At the r2SCAN level, a (1 1 0)-oriented surface of tetragonal Co5Ga4Ge in #123 (8.0 Å thick layer) (remark: doubtful) shows a magnetic moment of 0.10 μB per atom. According to LDA, a (1 0 0)-oriented surface of tetragonal WCo2Pt in #119 (5.5 Å thick layer) has a magnetic moment of 0.45 μB per atom. According to r2SCAN, a (1 0 0)-oriented surface of monoclinic CuMnBiSe3 in #11 (15.1 Å thick layer) (remark: not the ground state) has a magnetic moment of 0.83 μB per atom. According to optB86b-vdW, the (100) surface of MnZrS3 in P21/m (13.9 Å film) has a magnetic moment of 0.91 μB per atom. According to r2SCAN, the (100) surface of Fe2Pd3Ni in C2/m (15.8 Å film) has a magnetic moment of 1.43 μB per atom. According to revTPSS, AlIrCo4 in F-43m has a magnetic moment of 1.16 μB per atom. At the r²SCAN+rVV10 level, the (101) surface of K2MnCl4Br2 in I4/mmm (5.7 Å film) shows a magnetic moment of 0.33 μB per atom. According to HSE06, the (11-20) surface of CsInVCl6 in P312 (9.8 Å film) (remark: not the ground state; doubtful: the result may owe much to the strain of another method's geometry) has a magnetic moment of 0.26 μB per atom.